## TiTa3Mo4 [Cmm2]
DFT-r2SCAN results
mean density of states in a window of roughly ±0.2 eV centred on EF: 0.895 states/eV per atom

## CdZn4S5 [R3m]
PET-MAD-S 1.6 (machine-learned potential) results
formation energy per atom: -0.96 eV atom⁻¹

## PtNiSi2 [Pmn21]
DFT-PBE results
mean density of states in a window of roughly ±0.2 eV centred on EF: 0.299 states/eV per atom

## AuCuSn2 [P-3m1], +2.4% uniaxial deformation along [0001]
PET-OMat-S (machine-learned potential) results
volume: 21.7 Å3/atom